* near-interface V_O, SiO<sub>2</sub> on Si-strained Si<sub>0.75</sub>Ge<sub>0.25</sub>(001), 0.9 Å into the Si0.75Ge0.25 from interface 1, total charge 0, reaction: Si-Si + HF → Si-F + H-Si: r2SCAN+rVV10 (remark: one path at one site in one model; the reactants have a lower arrangement; not checked against measurements) forward barrier 0.76 eV, reaction energy (final less initial state) -1.61 eV